Calculated properties

Crystal; Symmetry; Case; Method; Formation energy [eV]
hexagonal SrIn2; #194; v_Sr^0, Sr-rich conditions; r2SCAN meta-GGA; 2.10